Calculated properties

cubic perovskite CaHfO3 (Pm-3m) was studied in r2SCAN, where its theoretical smallest direct gap equals 4.629 eV.
Within vdW-DF-cx, CoIrMn (No. 74) (remark: not the ground state) is found to have a density of states within about 0.2 eV of the Fermi level of 1.268 states/eV per atom, a spin polarisation near the Fermi level of -11.60 % and a largest spin moment on one atom of 3.601 μB.
Au3Hg2 (No. 12) was studied in PBEsol (remark: without LO-TO splitting), where its highest zone-center phonon frequency equals 142 cm⁻¹.
AlBN2 (P3m1) (-1.2% biaxial strain in the (0001) plane) was studied in HSE06, where its theoretical smallest direct gap equals 6.436 eV.